tantalum carbide (Fm-3m, cubic), randomly distributed C vacancies, 2.9 per 100 lattice sites, or 6% of the C sites; r²SCAN on PBEsol geometries; approximate percentage of the projected density of states at EF on Ta atoms 86 %; approximate percentage of the projected density of states at EF on C atoms 14 %
nickel monosilicide (Pnma, orthorhombic), silicon atoms randomly occupying nickel lattice sites, 6.2 per 100 lattice sites, or 12% of the Ni sites; r²SCAN on PBEsol geometries (remark: a cell changed shape, which a film might not allow); approximate percentage of the projected density of states at EF on Ni atoms 76 %; approximate percentage of the projected density of states at EF on Si atoms 24 %